Tc on In's site in bixbyite In2O3 in Ia-3 (charge +3, spin 1/2, on the In site with 6 O at a mean 2.19 Å, about C2 symmetry, nucleus: O with 4 In at 2.12 to 2.24 Å, 4.2 Å from the atom with the most spin, mean of 2 alike) was studied in HSE06, where its isotropic ¹⁷O hyperfine coupling a equals -3.23 MHz, its axial ¹⁷O hyperfine coupling b (A∥ = a + 2b) equals -1.36 MHz, its quadrupole coupling eQVzz/h of ¹⁷O equals -1.28 MHz, its field-gradient asymmetry η equals 0.46, its net spin on the atom (in its Voronoi cell) equals 0.007 electrons and its net p spin on the atom (in its PAW sphere) equals 0.006 electrons.
Within PBEsol on HSE06 geometries, the Y_Zr–N_O pair in monoclinic zirconium dioxide in P2₁/c, #14 (charge -1, spin 1/2, on the O site with 4 Zr at a mean 2.21 Å, about C1 symmetry, nucleus: O with 3 Zr at 2.13 to 2.24 Å and 1 Y at 2.29 Å, 2.81 Å from the atom with the most spin) (remark: this charge is never the stable one) is found to have an isotropic ¹⁷O hyperfine coupling a of -3.54 MHz, an axial ¹⁷O hyperfine coupling b (A∥ = a + 2b) of -4.90 MHz, a quadrupole coupling eQVzz/h of ¹⁷O of 1.08 MHz and a net spin on the atom (in its Voronoi cell) of 0.029 electrons.
The Ti_Hf–C_O pair in o-hafnia in Pca2₁, #29 (charge +1, spin 1/2, on the O site with 3 Hf at a mean 2.10 Å, about C1 symmetry, nucleus: O with 2 Hf at 2.03 to 2.08 Å and 1 Ti at 2.17 Å, 2.78 Å from the atom with the most spin) was studied in DD-PBE0 on HSE06 geometries (remark: this charge is never the stable one; the electron may be partly the host's own), where its isotropic ¹⁷O hyperfine coupling a equals -7.17 MHz, its axial ¹⁷O hyperfine coupling b (A∥ = a + 2b) equals -3.41 MHz, its quadrupole coupling eQVzz/h of ¹⁷O equals -1.80 MHz and its net spin on the atom (in its Voronoi cell) equals 0.023 electrons.
Within HSE06, Tc on Si's site in α-quartz SiO2 in P3221 (charge -1, spin 2, about C2 symmetry, nucleus: O with 1 Si at 1.57 Å and 1 Tc at 1.93 Å, 1.93 Å from the atom with the most spin, mean of 2 alike) is found to have an isotropic ¹⁷O hyperfine coupling a of -7.17 MHz, an axial ¹⁷O hyperfine coupling b (A∥ = a + 2b) of 2.10 MHz, a quadrupole coupling eQVzz/h of ¹⁷O of -3.64 MHz, a field-gradient asymmetry η of 0.29, a net spin on the atom (in its Voronoi cell) of 0.154 electrons and a net s spin on the atom (in its PAW sphere) of 0.004 electrons.
Within DD-PBE0 on HSE06 geometries, Ca on Ga's site next to F on O's site in beta-Ga2O3 in C2/m (charge +1, spin 1/2, on the O site with 3 Ga at a mean 1.91 Å and the Ga site with 6 O at a mean 2.00 Å, about C1 symmetry, nucleus: O with 3 Ga at 1.84 to 1.97 Å, 2.79 Å from the atom with the most spin) is found to have an isotropic ¹⁷O hyperfine coupling a of -13.6 MHz, an axial ¹⁷O hyperfine coupling b (A∥ = a + 2b) of -10.6 MHz, a quadrupole coupling eQVzz/h of ¹⁷O of 4.24 MHz and a net spin on the atom (in its Voronoi cell) of 0.058 electrons.
Sr on Hf's site next to W on Hf's site in HfZrO4 in Pc (polar orthorhombic phase, Hf and Zr in alternate (001) planes, charge -2, spin 1, about C1 symmetry, nucleus: O with 1 Zr at 1.97 Å, 1 W at 2.00 Å and 1 Sr at 2.26 Å, 2.0 Å from the atom with the most spin) was studied in r²SCAN on HSE06 geometries (remark: in a test radical the isotropic part was over 25% off the all-electron value), where its isotropic ¹⁷O hyperfine coupling a equals -4.31 MHz and its axial ¹⁷O hyperfine coupling b (A∥ = a + 2b) equals -2.66 MHz.
Within HSE06, the V_O–Zn_Al pair in α-aluminum oxide in R3̄c, #167 (charge 0, spin 1/2, about C1 symmetry, nucleus: O with 3 Al at 1.80 to 1.94 Å and 1 Zn at 2.17 Å, 2.17 Å from the atom with the most spin) is found to have an isotropic ¹⁷O hyperfine coupling a of -23.6 MHz, an axial ¹⁷O hyperfine coupling b (A∥ = a + 2b) of -5.13 MHz, a net spin on the atom (in its Voronoi cell) of 0.031 electrons, a net s spin on the atom (in its PAW sphere) of 0.003 electrons and a net p spin on the atom (in its PAW sphere) of 0.024 electrons.
Within HSE06, the Ti_Mg–B_Mg pair in magnesia (charge +1, spin 1, about C1 symmetry, nucleus: O with 1 B at 1.39 Å, 3 Mg at 2.11 to 2.26 Å and 1 Ti at 2.25 Å, 2.25 Å from the atom with the most spin) is found to have an isotropic ¹⁷O hyperfine coupling a of -3.16 MHz, an axial ¹⁷O hyperfine coupling b (A∥ = a + 2b) of 0.74 MHz, a quadrupole coupling eQVzz/h of ¹⁷O of -3.78 MHz, a field-gradient asymmetry η of 0.71, a net spin on the atom (in its Voronoi cell) of 0.052 electrons and a net p spin on the atom (in its PAW sphere) of 0.003 electrons.